First-principles data

compound & space group & theory & principal refractive index difference n$_{z}$ − n$_{y}$ (n$_{x}$ ≤ n$_{y}$ ≤ n$_{z}$) \\
\hline
NaNbI2Cl6 & P-1 & derived from perturbation theory for the dielectric response (r2SCAN) & 0.460 \\
YTeCl & P21/m & derived from perturbation theory for the dielectric response (r2SCAN) & 0.217 \\
ILuO & Pmmn, orthorhombic & derived from perturbation theory for the dielectric response (r2SCAN) & 0.154 \\
AuClO & P2$_{1}$/c, monoclinic & derived from perturbation theory for the dielectric response (r2SCAN) & 0.190 \\
BrLuS & Pmmn, orthorhombic & derived from perturbation theory for the dielectric response (r2SCAN) & 0.033 \\
BrTeY & Pmmn, orthorhombic & derived from perturbation theory for the dielectric response (r2SCAN) & 0.200 \\
Br$_{3}$Cl$_{5}$NaNb & P1, triclinic & derived from perturbation theory for the dielectric response (r2SCAN) & 0.442 \\